When CoCu47Sn16 [Cm, monoclinic] is calculated with GGA-PBEsol, the magnetic moment is 0.00 μB/atom.
When Sc4In2O9 [P-3c1, trigonal] is calculated with r²SCAN, the calculated density is 5.09 g/cm³, the signed distance to the hull of all other phases (positive above) is 45 meV per atom and the crystal binding energy relative to isolated atoms is 6.23 eV/atom.
We ran r²SCAN on the columbite-type CdNb2O6 (310) surface and found that its γ_surf is 1.08 J/m^2.
When Mg2V2O7 [C2/c, monoclinic] is calculated with HSE, the theoretical VBM–CBM gap is 4.73 eV.
When the Ti3C2P (10-10) surface [P63/mmc, hexagonal] is calculated with r²SCAN, the r2SCAN molecular adsorption energy of H2 is -0.15 eV.
We ran r²SCAN on V5Mo4Al [P4/mmm] and found that its magnetic moment is 0.00 μB/atom.
When Li5Cu2Ge2 [P-3m1, trigonal] is calculated with r²SCAN+rVV10, the rigidity modulus is 42 GPa and the E-modulus is 97 GPa.
When wurtzite InSb [P63mc, hexagonal] is calculated with r²SCAN, the bulk modulus B0 is 43 GPa. In experiments on InSb (F-43m), the bulk modulus is 46.5 GPa (300 K, from single-crystal elastic constants).
We ran r²SCAN+rVV10 on BiTeSe3 [P1, triclinic] and found that its V/N is 31.9 Å³ per atom.
When the carbon interstitial (C_i) in SrRh2B2 [Fddd, orthorhombic] is calculated with r²SCAN, the binding energy of a single interstitial C atom is -1.66 eV, the partial atomic volume of a single added C atom is 9.0 Å^3 and the change in total magnetic moment of the cell on adding one C atom is 0.00 Bohr magnetons.
When Sr3CuGe2 [Pnma, orthorhombic] is calculated with r²SCAN+rVV10, the V/N is 28.6 Å³ per atom.
When the Y2MnFeO6 (010) surface [P21/c, monoclinic] is calculated with r²SCAN, the γ_surf is 1.18 J/m^2.